Simulation summary

* fully strained (unrelaxed in-plane) epitaxial Os layer on Pt(110), 1 monolayer: r2SCAN+rVV10 (remark: the slab's magnetism may be an artefact) E$_{vac}$ − E$_F$ 4.75 eV, nearest-neighbor distance from the first layer to substrate Pt 2.57 Å, net Bader charge per atom of the first layer 0.29 e, surface-layer spin moment per atom, magnitude, from Hirshfeld analysis 0.92 Bohr magnetons, surface d-band center vs. E$_F$, top layer -1.76 eV
* an adlayer of CHC on Al/Ir-terminated IrAl(110), 1.02 nm² cell: rev-vdW-DF2 work function at an adsorbate density of 3.9 nm⁻² 4.18 eV, average Bader charge per adsorbate at a coverage of 3.9 nm⁻² -1.13 e, work function at an adsorbate density of 4.9 nm⁻² 4.05 eV, average Bader charge per adsorbate at a coverage of 4.9 nm⁻² -1.05 e, work function at an adsorbate density of 5.9 nm⁻² 3.89 eV, average Bader charge per adsorbate at a coverage of 5.9 nm⁻² -1.00 e
* adlayer of PhMe on Mo(110), 1.12 nm² cell: rev-vdW-DF2 (remark: a forced packing, past saturation) work function at an adsorbate density of 3.6 nm⁻² 2.93 eV, average Bader charge per adsorbate at a coverage of 3.6 nm⁻² -1.14 e
* adlayer of NbCp on Si-terminated NbSi2(10-12), 2.05 nm² cell: rev-vdW-DF2 work function at an adsorbate density of 3.9 nm⁻² 3.65 eV, average Bader charge per adsorbate at a coverage of 3.9 nm⁻² 0.45 e
* Ag(100) slab, initially bare, with Br surface coverage of 18.1 atoms per square nanometre, 1.33 nm² cell: r2SCAN+rVV10 (remark: a rebuilt layer, which a real surface needn't reach; this method missed its lab check on level shifts) φ 6.20 eV, ΔΦ relative to the unmodified surface 1.92 eV
* single Cs atom on freestanding graphene containing a 21.8° tilt grain boundary composed of 5-7 rings, where it lands, in a periodic sheet of 96 atoms: r2SCAN+rVV10 work function on the side with the atom 3.13 eV
* Mo$_3$Al (Pm$\bar{3}$n, No. 223), isolated 0.19 nm thick (100) slab, 1 atomic layer, both faces Al/Mo-terminated: PBEsol on rescaled r2SCAN geometries (remark: this method missed its lab check on elements' work functions) electron work function 4.24 eV
* layer of adsorbed CH$_3$ on Si-terminated ZrSi$_2$(021) (lattice parameters c < a < b), 0.92 nm² cell: rev-vdW-DF2 (remark: the surface itself rearranges; may be far too high, as forms that rebuild the surface were set aside) work function at an adsorbate density of 9.8 nm⁻² 3.39 eV, average Bader charge per adsorbate at a coverage of 9.8 nm⁻² -0.70 e, work function at an adsorbate density of 10.9 nm⁻² 3.37 eV, average Bader charge per adsorbate at a coverage of 10.9 nm⁻² -0.70 e
* Ir(111) slab, initially bare, with S surface coverage of 3.9 atoms per square nanometre, 0.76 nm² cell: r2SCAN+rVV10 (remark: this method missed its lab check on level shifts) φ 5.24 eV, ΔΦ relative to the unmodified surface -0.41 eV
* bare W(110), full inhibitor layer of HCOOH (bound by HCOOH → CHO2* + ½ H2), 1.48 nm² cell, 7.4 molecules per nm²: r2SCAN+rVV10 (remark: the full layer is bonded otherwise than a lone molecule) E$_{vac}$ − E$_F$ 3.64 eV
* columbium (Nb) (Im$\bar{3}$m, No. 229), freestanding [111]-oriented nanowire, 0.99 nm in diameter,, 12 atoms per repeat: RPBE on rescaled r2SCAN geometries (remark: this method missed its lab check on elements' work functions; the relaxation wasn't fully converged) electron work function 3.93 eV
* originally bare cubic-phase TaN(100) in which 5.2 N per nm² were replaced by 3 F apiece, 0.77 nm² cell: RPBE//r2SCAN+rVV10 (remark: a rebuilt layer, which a real surface needn't reach; r2SCAN+rVV10's magnetism here may be an artefact; the slab may be too thin; the starting surface has a lower form) φ 3.83 eV, ΔΦ relative to the unmodified surface 0.89 eV
* NH adlayer on the Si-terminated IrSi(011) surface (axes b < a < c), 1.57 nm² cell: rev-vdW-DF2 (remark: the surface itself rearranges; at best metastable in rev-vdW-DF2; the thin slab's top layer has slid) work function at an adsorbate density of 17.8 nm⁻² 5.22 eV, average Bader charge per adsorbate at a coverage of 17.8 nm⁻² -1.12 e
* C5H5 adsorbed on Ru(10$\bar{1}$5), 1.35 nm² cell: rev-vdW-DF2 (remark: lies above a mixture of thinner and denser layers in rev-vdW-DF2) work function at an adsorbate density of 3.7 nm⁻² 3.64 eV, average Bader charge per adsorbate at a coverage of 3.7 nm⁻² -0.51 e
* single Sc atom on free-standing graphene with a C monovacancy, where it lands, in a periodic sheet of 71 atoms: r2SCAN+rVV10 work function on the side with the atom 3.70 eV
* adlayer of NiCp on Al/Ni-terminated NiAl(110), 1.64 nm² cell: rev-vdW-DF2 work function at an adsorbate density of 0.6 nm⁻² 4.55 eV, average Bader charge per adsorbate at a coverage of 0.6 nm⁻² -0.57 e, work function at an adsorbate density of 1.2 nm⁻² 4.38 eV, average Bader charge per adsorbate at a coverage of 1.2 nm⁻² -0.59 e, work function at an adsorbate density of 1.8 nm⁻² 4.30 eV, average Bader charge per adsorbate at a coverage of 1.8 nm⁻² -0.62 e